First-principles data

r2SCAN gives a near-interface Ga dangling bond (three N neighbours) with an extra F, SiO2 on polar-face GaN (0.6 Å into the GaN from interface 1, the Ga face, (0001), of GaN against SiO2) (remark: one site in one model; the site was built around H, so may be tight; a lower structure may be missing; not checked against measurements) a binding energy (positive if bound) relative to interstitial F 4.9 Å into the GaN (Fermi level at the VBM of GaN) of 3.59 eV.